| compound | symmetry | case | method | remark | result |
|---|---|---|---|---|---|
| bare monoclinic HfO2(-111) | - | surface O atom (bonded to 2 Hf, and to Cl of the adsorbate; 0.1 Å above the adsorbate-free surface's top heavy atom) beside reacted Cl2 (split into Cl (on O) and Cl (on Hf)), coverage 0.76 per nm² | r2SCAN on r2SCAN+rVV10 geometries | other products may be lower | ground-state partial charge on O from Bader analysis -0.91 e |
| OH-terminated α-cristobalite SiO<sub>2</sub>(101) bearing 4.9 single Si–OH groups per square nanometer | - | surface O atom (bonded to Si, and to Mo of the adsorbate; 0.4 Å below the adsorbate-free surface's top heavy atom) beside the adsorbed product of the step O-Mo(NtBu)2(NMe2)* + O → O-Mo(NtBu)2(NMeCH2)* + OH (earlier: Mo(NtBu)2(NMe2)2 binds at O-H and loses NMe2 as HNMe2), adsorbed at an areal density of 0.61/nm² | r2SCAN on r2SCAN+rVV10 geometries | the product may have lower forms | ground-state partial charge on O from Bader analysis -1.45 e; Bader atomic charge q(O) in the core-hole final state, hole charge counted -0.85 e |
| alpha-Al2O3 | R-3c | C on Al's site next to C on Al's site, charge +2, atom: O with 1 C at 1.27 Å and 2 Al at 1.96 to 2.21 Å, 1.3 Å from the defect | r2SCAN | - | ground-state q<sub>Bader</sub>(O) -1.34 e; Bader charge difference Δq of O (defective minus pristine crystal) 0.33 e |